Computed values

formula, space group, method, result
Sc2AlInSe6, Cm, r²SCAN+D3(BJ), In–neighbour distance averaged over the 3 closest atoms 2.584 angstrom; Al–neighbour distance averaged over the 3 closest atoms 2.436 angstrom
Ga5InS8, "P2/m, no. 10", rev-vdW-DF2, In–neighbour distance averaged over the 3 closest atoms 2.632 angstrom; Ga–neighbour distance averaged over the 3 closest atoms 2.403 angstrom
Al8GaInN4P6, "Cm, no. 8", DFT (PBEsol), In–neighbour distance averaged over the 3 closest atoms 2.259 angstrom; Ga–neighbour distance averaged over the 3 closest atoms 2.079 angstrom